Formula & Space group & Theory & Result \\
\hline
Al$_{2}$SrC$_{2}$ & P$\bar{3}$m1 & DFT (r2SCAN) & cell volume per atom 14.1 A^3/atom \\
Mg$_{3}$Se$_{2}$S & P6$_{3}$/mmc & HSE06 with spin-orbit coupling where it matters, over all directions & electron effective mass m* 0.43 m0 \\